r2SCAN+rVV10 predicts that a surface Si atom (bonded to Cl, Si and Ge, and to 2 F of the adsorbate; 1.7 Å below the adsorbate-free surface's top heavy atom) beside reacted XeF2 (split into Xe (with no bond to the surface), F (on Ge and Si) and F (on Si)) on chlorine-passivated Si$_{0.5}$Ge$_{0.5}$(100)-2×1 surface (one Cl on each dimer atom) (coverage 0.82 per nm²) (remark: one random arrangement of the alloy; other products may be lower) has a d(Si–Cl) of 2.04 angstrom, a Si-Si bond distance of 2.38 angstrom, a d(Si–Ge) of 2.56 angstrom, a length of the shortest silicon–fluorine bond to the adsorbate of 1.65 angstrom and a max. Si-F bond length (substrate-adsorbate) of 1.77 angstrom. PBEsol on rescaled r2SCAN geometries predicts that a freestanding (100) thin film (t = 1.86 nm) of ScAl (Pm$\bar{3}$m) (11 atomic layers, both faces Al-terminated) (remark: this method missed its lab check on elements' work functions) has a workfunction ϕ of 3.84 eV. HSE06 hybrid DFT gives a N dopant on an As site in luzonite Ga$_{0.75}$Al$_{0.25}$As (P$\bar{4}$3m) (an ordered alloy, with the pure elements as reservoirs) (remark: not checked against measurements) a formation energy ΔE$_{f}$ with the Fermi level at the center of the bandgap of 1.18 eV, a thermodynamically stable charge state at E$_{F}$ = E$_{VBM}$ + E$_{g}$/2 of 0.00 e and an E$_{form}$ at the VBM (q = 0) of 1.18 eV. HSE06 hybrid DFT gives N on O's site near the interface of amorphous Al2O3 on amorphous InGaZnO4 (1.4 Å into the amorphous Al2O3 from interface 2, at a site bonded to 3 Al) (remark: one site in one model; this method missed its lab check) an isotropic 14N hyperfine splitting constant of the atom bearing the most spin density, in the +4 charge state of 43.6 MHz. PBEsol on HSE06 geometries predicts that the vacancy-S pair (V$_{\mathrm{Ge}}$–S$_{\mathrm{Ge}}$) in germanium (Ge) (at the measured lattice, charge -1, spin 1/2, about Cs symmetry, nucleus: Ge with 4 Ge at 2.45 to 2.51 Å, 4.44 Å from the atom with the most spin, mean of 2 alike) (remark: probably depends on the cell's size; sensitive to the k-mesh) has a Voronoi spin population of the atom of 0.014 electrons. HISS gives H interstitial in low-density amorphous InGaZnO$_{4}$ (5.53 g/cm³) (mean over sites, Fermi level at the conduction band minimum, against ½H2) (remark: a learned potential made the glass; not checked against measurements) a ΔE$_{f}$ (charge +1) of -0.30 eV. HSE06 hybrid DFT predicts that the H-Mn pair (H$_{\mathrm{i}}$–Mn$_{\mathrm{Ga}}$) in gallium nitride (GaN) (in its lowest form at each charge) (remark: not checked against measurements) has an E(1+/0) - E$_{VBM}$ of 1.12 eV, a pressure dependence of the (+1/0) level above E$_{V}$, d(E$_{T}$ − E$_{V}$)/dP of 11 meV/GPa and a linear pressure coefficient of E$_{CBM}$ − ε(+1/0) of 27 meV/GPa. r2SCAN meta-GGA predicts that an O atom (bonded to 2 Ga and 1 Zn; 3.69 Å from the defect) at interstitial H (charge -1; as H on metal; nearest metals Zn at 1.8 Å, Zn at 1.8 Å, Zn at 2.6 Å, Zn at 2.8 Å and Zn at 2.8 Å) in a-GaZnO (Ga:Zn = 1:5) (remark: not checked against measurements; a learned potential made the glass; usually not the lowest form at this charge; without the cell's charged background, about 0.2 eV higher per unit of positive charge; with the core hole its sign may differ) has an O 1s XPS binding energy shift (initial-state approximation) referenced to the mean of all O sites in the defect-free film of -0.08 eV and a defect-induced initial-state shift in the O 1s binding energy of the same atom of -0.10 eV. LAK on r2SCAN+rVV10 geometries predicts that Nb_Hf-doped HfS$_{2}$ (P-3m1) at 11.1% site fraction, 1.7×10²¹ Nb/cm³ (bulk layered crystal, periodic array of neutral dopants, at the undoped r2SCAN+rVV10 lattice, no spin-orbit coupling) (remark: not checked against measurements; its carriers are neither clearly free nor bound) has a calculated mean energy of the lowest majority-spin Nb d level in the gap above the valence band edge of 1.07 eV, a calculated bottom of the lowest majority-spin Nb d level in the gap (above the valence band edge) of 0.87 eV, a calculated E$_{top}$ of the lowest majority-spin Nb d gap level, E − E$_{VBM}$ of 1.30 eV, an occupation of the lowest Nb d gap level in the majority-spin channel of 49 % and a share on Nb of the lowest majority-spin Nb d level in the gap of 63 %. optB88-vdW//rev-vdW-DF2 predicts that the reaction AlCpCl2* → AlCl2* + (Cp)* on Al-terminated NiAl(100) (remark: the same calculation in rev-vdW-DF2 missed its lab check; an adsorbate's ring lies on the surface, and has nearly left its metal) has an energy barrier for the surface reaction from the adsorbed initial state of 0.16 eV. PBE0-D3(BJ)/SMD//B3LYP-D4 with no outer waters gives the aqueous conversion of [Ce(C2H6O2)(H2O)6]³⁺ (distorted square antiprismatic, doublet, ligand bound by 2 alcohol OH, protonated at coordinated alcohol O ×2) to [Ce(C2H6O2)(H2O)7]³⁺ (square antiprismatic, doublet, ligand bound by 1 alcohol OH, protonated at alcohol O and coordinated alcohol O) (balanced by liquid water; ligand, in any protonation state: ethylene glycol) (remark: not checked against measurements) a standard free energy change ΔG° at 25 °C of 8.2 kJ mol⁻¹. PBE0-D3(BJ)//ωB97X-D3(BJ) predicts that the product complex of the gas-phase protolysis Rh(C2H4)2Cp + PH3 → Rh(C2H4)2(PH2) + CpH (singlet) (remark: not checked against measurements) has a relative enthalpy ΔH at 298 K (isolated reactants taken as zero) of 28.3 kJ mol⁻¹. PBEsol on r2SCAN+rVV10 geometries predicts that a shorted parallel-plate capacitor made of (0001)-oriented WZ AlN and (111)-oriented, titanium-terminated TiN electrodes (8 cation planes thick, rock-salt TiN strained to fit the film, abrupt single-domain model, with 1 N added for each outermost cation at its top interface) (remark: not checked against measurements; an electrode reconstructed; such voltages were far off in lab checks, mostly with the wrong sign) has a built-in voltage V$_{bi}$ (top minus bottom electron barrier, D = 0) of 0.99 V. rev-vdW-DF2 predicts that adsorbed Si$_{2}$H$_{6}$ → adsorbed SiH$_{3}$SiH$_{2}$ + adsorbed H on Rh(111) bearing 2.5 Me-amd ligands per nm² (1.57 nm² cell, Me-amd: N,N'-dimethylacetamidinate) (remark: this method missed its lab check on clean surfaces' barriers; it may split as it lands; the saddle has no imaginary mode on a rigid slab; the saddle is mainly another motion than the bond's breaking; further bonds break past the saddle) has an energy barrier for the surface reaction from the adsorbed initial state of 0.20 eV. r2SCAN+rVV10 gives the reaction WCl5 → WCl4* + Cl* (dissociative adsorption) on Ti(0001) surface, no adsorbates or surface termination groups (1.19 nm² cell) (remark: this method missed its lab check on barriers; no saddle was found; r2SCAN+rVV10's magnetism here may be an artefact; the barrier from the intact adsorbed state is unknown) an activation barrier from the start of the path of 0.00 eV. transition-state theory with Eckart tunneling on r2SCAN-D4//ωB97X-D3(BJ) predicts that the gas-phase protolysis MoH2Cp2 + CH3CH(CH3)OH → MoH(CH3CH(CH3)O)Cp2 + H2 (remark: the same calculation in ωB97M-V missed its lab check on rates) has a log10 of the high-pressure-limit rate constant (cm³ molecule⁻¹ s⁻¹) at 100 °C of -42.8, a log10 of the high-pressure-limit rate constant (cm³ molecule⁻¹ s⁻¹) at 200 °C of -37.0, a log10 of the high-pressure-limit rate constant (cm³ molecule⁻¹ s⁻¹) at 300 °C of -33.2 and a log10 of the high-pressure-limit rate constant (cm³ molecule⁻¹ s⁻¹) at 400 °C of -30.5. RPBE//r2SCAN+rVV10 predicts that the reaction Mg-O-H* + SiH3(NiPr2) → Mg-O-SiH3* + HNiPr2 (next cycle's ligand exchange; following O-H* + MgCp2 → O-Mg(C5H5)* + CpH and then O-Mg(C5H5)* + H2O → O-Mg(OH)* + CpH; the grafted Mg is bonded to two O and one OH of the surface) on α-cristobalite SiO$_{2}$(101) with a single-silanol density of 4.9 nm⁻² (1.63 nm² cell) (remark: not checked against measurements; the reference surface relaxed to a lower form; the starting fragment isn't quite the equation's; the surface rearranged as it relaxed) has an energy of reaction ΔE$_{r}$ (reactants and products both separated) of -0.59 eV. r2SCAN ΔSCF on r2SCAN+rVV10 geometries gives a C atom (bonded to H, O and 2 C) of intact adsorbed AlMe2(OiPr) on β-Si3N4(0001) with 6.0 OH and 6.0 NH per nm² (coverage 0.67 per nm²) (remark: its lab check passed, but had no case like this; the surface is metastable, as it has a lower form) a C 1s binding energy (referenced to the vacuum level of the adsorbate-free surface, calibrated to one measured line) of 291.71 eV. rev-vdW-DF2 with spin-orbit coupling predicts that a PtSe$_{2}$ monolayer on a polar CuGaP$_{2}$Se$_{6}$ monolayer (√3×√3 on 1×1 cells, rotated by 30°, the polar layer strained to fit, as the polar layer's dipole switches from away from PtSe2 to toward it) (remark: not checked against measurements) has a CBO change (PtSe$_{2}$ minus polar layer) of -0.659 eV and a mean electrostatic potential shift Δφ at the atoms of PtSe$_{2}$ minus that at the atoms of the polar layer of 0.445 V. HSE06 ΔSCF predicts that an O atom (bonded to 4 Zr at 2.07 to 2.78 Å; 3.1 Å from the defect's centre; 5.9 Å into the amorphous ZrO2 from the other interface) at an O vacancy (charge +2; 5.7 Å into the amorphous ZrO2 from the interface) in a stack of a-ZrO$_{2}$-coated a-Al$_{2}$O$_{3}$ (remark: atoms' shifts narrowly missed their lab check; one small model of the interface; includes a wider rearrangement of the stack) has a ΔBE(O 1s) vs. the interior mean of defect-free amorphous ZrO$_{2}$ of 0.66 eV. r2SCAN molecular dynamics predicts that the recoil ejection of Fe from the surface of uncovered Fe(100) substrate (kick along the outward normal to the Fe atom, which has 9 Fe-Fe bonds to the surface and is outermost, 0.65 nm² cell at 0 K, one trajectory after a recoil of 5.865 eV) has a change in potential energy ΔU at t = 137.11 fs of 5.16 eV and a change in potential energy ΔU at t = 170.74 fs of 5.30 eV. r2SCAN meta-GGA gives Ti_Sc substitutional defect at the coincidence-site interface of Al$_{3}$Sc(111) and TiN(111), the latter N-terminated (substituting on the most open Sc site, one solute atom per 0.87 nm², matched at 1:4 surface cells, rotated by 0°, TiN strained by -3.4% and -3.4%) (remark: not checked against measurements; an idealized interface, with no sites tried inside the TiN) an E$_{seg}$ relative to a substitutional site in bulk Al$_{3}$Sc (negative if bound) of 0.00 eV. r2SCAN+rVV10 gives one Sc atom on free-standing monolayer 1T-ZrS2 with two S vacancies, one in each face and as close as they can be (remark: this method missed its lab check; includes a lasting relaxation of the sheet; the empty opening is metastable; a lower state that displaces an atom of the sheet isn't counted) an adsorption energy at the most stable site, relative to the isolated atom (positive = bound) of 4.71 eV, an energy at the most stable site relative to bulk Sc of -0.52 eV and a lowest-energy-site energy with respect to an adatom on the pristine monolayer of 0.11 eV. HSE06 ΔSCF on r2SCAN geometries gives an In atom (with a share of the trapped electrons; neighbours O at 2.16, 2.20, 2.29, 2.40 and 2.55 Å; nearest metal Zn at 2.65 Å; 5.23 Å from the defect) at interstitial H (charge -1; as a hydroxyl; nearest metals Ga at 2.4 Å, Ga at 2.6 Å, Ga at 2.6 Å, Zn at 2.7 Å and Zn at 2.8 Å) in amorphous 1:1:4 indium-gallium-zinc oxide (remark: not checked against measurements; a learned potential made the glass; it may ionize in a larger cell; metals trap two of the electrons, and in HSE06 such forms are almost never as stable as charge +1; includes a lasting rearrangement of the glass; without the cell's charged background, about 0.2 eV higher per unit of positive charge) an In 3d core-level binding energy shift relative to the In average in the defect-free film of -0.88 eV. r2SCAN on HSE06 geometries predicts that the H-Ag pair (H$_{\mathrm{i}}$–Ag$_{\mathrm{Si}}$) in silicon (Si) (charge 0, spin 1, about C3v symmetry, nucleus: Si with 4 Si at 2.33 to 2.36 Å, 2.33 Å from the atom with the most spin, mean of 6 alike) (remark: not fully relaxed) has a Voronoi spin population of the atom of 0.029 electrons. rev-vdW-DF2//r2SCAN+rVV10 gives the etch step (*Br)(*SH)2ZnBr → the surface without it + ZnBr2(g) (ZnBr2 leaving; once the site has reacted with 2 HBr) on zinc-blende-structure ZnS(110), clean (1.22 nm² cell) (remark: not checked against measurements; no saddle was found) a reaction barrier of 0.98 eV. r2SCAN meta-GGA gives a Rh dopant on a Hf site in ordered Hf$_{0.5}$Zr$_{0.5}$O$_{2}$ (P$\bar{1}$) (an ordered alloy) a r$_{min}$(Rh–O), charge state q = +2 of 1.87 angstrom, a distance of the Rh atom from the lattice site, charge +2 of 0.24 angstrom, a r$_{min}$(Rh–O), charge state q = -1 of 1.99 angstrom, a distance of the Rh atom from the lattice site, charge -1 of 0.29 angstrom, a r$_{min}$(Rh–O), charge state q = -3 of 1.99 angstrom and a distance of the Rh atom from the lattice site, charge -3 of 0.89 angstrom. HSE06 hybrid DFT gives the N-Al pair (N$_{\mathrm{O}}$–Al$_{\mathrm{Hf}}$) in hafnium oxide (HfO$_{2}$) (Pca2$_{1}$) (charge -1, spin 1/2, on the O site with 3 Hf at a mean 2.10 Å, about C1 symmetry, nucleus: Hf with 6 O at 2.02 to 2.31 Å and 1 N at 2.22 Å, 2.22 Å from the atom with the most spin, mean of 2 alike) (remark: the electron may be partly the host's own; the isotropic part lacks core polarization) a Hf-177 isotropic HFCC of -20.0 MHz and an axial part (A∥ − A$_{iso}$)/2 of the ¹⁷⁷Hf hyperfine tensor of 0.63 MHz. r2SCAN meta-GGA gives vacancy-mediated Fe diffusion in Ru$_{2}$Al$_{3}$ (I4/mmm) (on Ru's site, paired with a vacancy of Ru) (remark: not checked against measurements) a solute–vacancy binding energy (positive = attractive) of 0.18 eV. HSE06 ΔSCF on r2SCAN+rVV10 geometries gives a surface O atom (bonded to O and 3 Ti; 2.0 Å below the adsorbate-free surface's top heavy atom) beside reacted XeF2 (split into Xe (with no bond to the surface) and 2 × F (on Ti)) on TiO$_{2}$(001) (anatase, hydroxylated, terminal OH at 4.7 nm⁻²) (coverage 0.78 per nm²) (remark: its lab check passed, but had no case like this; the real surface's full reconstruction is left out; other products may be lower) an O 1s binding energy (referenced to the vacuum level of the adsorbate-free surface, calibrated to one measured line) of 538.35 eV and a binding energy offset of the oxygen 1s photoemission peak from the substrate's own peak of 2.59 eV. r2SCAN meta-GGA predicts that an In atom (bonded to 6 O; 3.97 Å from the defect) at an O vacancy holding one H (charge +1; as H on metal; the missing O was bonded to 2 In, 1 Ga and 1 Zn; nearest metals In at 2.0 Å, In at 2.1 Å, Ga at 2.7 Å, Zn at 2.9 Å and Zn at 3.0 Å) in amorphous 3:2:1 indium-gallium-zinc oxide (remark: such values missed their lab check, which had only other elements; a learned potential made the glass) has a ¹¹⁵In quadrupolar coupling constant C_Q of -182 MHz and a η (EFG) of 0.28. r2SCAN+rVV10 predicts that ZrO$_{2}$:(Sc,Cl) in the polar Pca2₁ phase, 3.12% cation-site Sc and 1.56% anion-site Cl (stress-free, one quasi-random Zr31ScO63Cl cell, uniform polarization reversal through the tetragonal structure) (remark: not checked against measurements) has an energy barrier for polarization reversal of 54.3 meV per formula unit, an end-point energy difference of the switching path (final minus initial) at fixed dopant arrangement of 9.5 meV per formula unit and a P$_{s}$ = ΔP/2 along the c axis of 52.8 μC/cm².